First-principles data

Calculations on HfZr$_{4}$Ti$_{3}$Si$_{8}$ (Pm, monoclinic) (+1.5% (001) biaxial strain, out-of-plane dimension fixed) with PET-MAD-S 1.6 (machine-learned potential) yield a strain energy of 7.242 meV per atom and an average in-plane stress (tensile positive) of 4.546 GPa.
With MACE-MPA-0 (machine-learned potential), we obtain for potassium aurate (KAuO$_{2}$) (Cmcm, orthorhombic) (-1% [001] uniaxial strain) a strain energy of 0.865 meV per atom and an applied uniaxial stress (σ > 0 for tension) of -1.310 GPa.
Calculations on Pd$_{3}$Cu (Pmmm, orthorhombic) with PET-OMat-S (machine-learned potential) yield a B$_{0}$ of 156 GPa.
With PET-MAD-S 1.6 (machine-learned potential), we obtain for Ti4GeSi7 (C2) (-2.4% uniaxial strain along [010]) a strain energy of 6.755 meV per atom and an applied uniaxial stress (σ > 0 for tension) of -6.594 GPa.
With LAK, we obtain for Ag$_{2}$Cu$_{3}$NiSn$_{2}$ (Amm2, orthorhombic) (+2% (001) biaxial strain, out-of-plane dimension fixed) a DOS near E$_{F}$ (about ±0.2 eV) of 0.390 states/eV per atom.
With SevenNet-0 (machine-learned potential), we obtain for Ru$_{6}$BSi$_{2}$ (P$\bar{6}$2m, hexagonal) (remark: without LO-TO splitting) an ω$_{max}$(Γ) of 530 cm⁻¹.
With r²SCAN, we obtain for a 2D sheet of tungsten diselenide (WSe$_{2}$) a m$_{h}$* (harmonic average over directions) of 0.432 m_e.
With PBE, we obtain for Na2SrSnO4 (P-6m2) (-1.6% uniaxial strain along [0001]) a strain energy of 1.877 meV per atom and an applied uniaxial stress (σ > 0 for tension) of -2.189 GPa.